crystal; case; theory; remark; electron-impact TICS at 70 eV [Å²]; electron-impact TICS at 100 eV [Å²]; electron-impact TICS at 200 eV [Å²]; electron-impact TICS at 500 eV [Å²]; electron-impact TICS at 1000 eV [Å²]
gaseous GaH(OH); name: hydrido(hydroxo)gallium; binary-encounter-Bethe (BEB) theory on G0W0 levels//ωB97X-D3(BJ); not checked against measurements; 5.79; 5.77; 4.89; 3.16; 2.04